First-principles data

r2SCAN on HSE06 geometries run on monoclinic HfO₂ [P2₁/c], Ru_Hf center, charge -1, spin 1/2, about C1 symmetry, nucleus: Ru with 6 O at 1.99 to 2.23 Å, part of the defect and with the most spin (remark: transition-metal guests' couplings missed their lab check; the orbital term is left out, and may be large) finished: ¹⁰¹Ru isotropic hyperfine constant = 90.8 MHz, dipolar hyperfine coupling T of ruthenium-101 (A∥ = a_iso + 2T) = -23.0 MHz